{"formula": "TiZrWN3", "sg": "P-6", "xc": "GGA-PBEsol", "resistivity at 300 K [μΩ cm]": 35}
{"formula": "Al3IrMo3Rh", "sg": "P3m1", "xc": "GGA-PBEsol", "resistivity at 300 K [μΩ cm]": 58}
{"formula": "Al2C4Nb5Ti", "sg": "P3m1", "xc": "r2SCAN meta-GGA", "resistivity at 300 K [μΩ cm]": 52}
{"formula": "CuSi2YZn", "sg": "I-4m2", "xc": "r2SCAN meta-GGA", "resistivity at 300 K [μΩ cm]": 26}
{"formula": "TiNi2Ge", "sg": "P63/mmc", "xc": "r2SCAN meta-GGA", "resistivity at 300 K [μΩ cm]": 40}
{"formula": "BaCu2Si", "sg": "R-3m", "xc": "r2SCAN meta-GGA", "resistivity at 300 K [μΩ cm]": 24}
{"formula": "AuPtY2", "sg": "Amm2", "xc": "r2SCAN meta-GGA", "resistivity at 300 K [μΩ cm]": 20}
{"formula": "CoHf2", "sg": "I4/mcm", "xc": "GGA-PBEsol", "resistivity at 300 K [μΩ cm]": 89}
{"formula": "ScLiGa2", "sg": "R-3m", "xc": "GGA-PBEsol", "resistivity at 300 K [μΩ cm]": 31}
{"formula": "Rh2ZnZr", "sg": "Fm-3m", "case": "same cell size and shape as TiRh2Zn", "xc": "r2SCAN meta-GGA", "resistivity at 300 K [μΩ cm]": 11}
{"formula": "BaP4Pt2", "sg": "Immm", "xc": "GGA-PBEsol", "resistivity at 300 K [μΩ cm]": 19}
{"formula": "dihafnium silicide (Hf2Si)", "sg": "P63/mmc", "xc": "r2SCAN meta-GGA", "resistivity at 300 K [μΩ cm]": 33}